DFT results

ordered Pt$_3$Ge$_{1.5}$Si$_{0.5}$ (No. 38), (010)-oriented surface, slab thickness = 7.0 Å
functional: r2SCAN+SOC
remark: doubtful: it includes the strain energy of another functional's geometry
surface energy: 1.20 J/m2